Computed values

* tetragonal Sr4Cu4ScAl3N4 (space group I4mm, No. 107): SOGGA11 (remark: doubtful: it includes the strain energy of another functional's geometry) enthalpy of mixing ΔH_mix from the P4/nmm end members SrCuAlN and SrCuScN 8.848 meV/atom